According to DFT-r2SCAN, Ba₂Zn₃Se₅ [Pca2₁] has a magnetic moment per atom of 0.00 μ_B/atom.
At the DFT-r2SCAN level, ScNi₂Al₂Si [Cmmm] (treated as non-magnetic) shows an E_f of -0.68 eV atom⁻¹.